When In2Au4ScLa in R-3m is calculated with r2SCAN, the lattice constant a is 4.810 Å and the lattice constant c is 25.67 Å.
When Ge(Al) in TaAlC2 in P3m1 (1 in 9) is calculated with r2SCAN, the lattice constant a is 3.572 Å, the lattice constant c is 4.465 Å, the mean distance from the doped site to its 5 nearest neighbours is 2.123 Å and the change in volume per atom is -0.332 %.
When AlTa8 in I4/mmm is calculated with r2SCAN, the lattice constant a is 9.693 Å and the lattice constant c is 3.414 Å.
When Zn(In) (site 2 of 3) in GaIn5N6 in P2 (1 in 10) is calculated with r2SCAN, the lattice constant a is 4.894 Å, the lattice constant b is 4.897 Å, the lattice constant c is 7.695 Å, the mean distance from the doped site to its 4 nearest neighbours is 2.076 Å and the change in volume per atom is -1.979 %.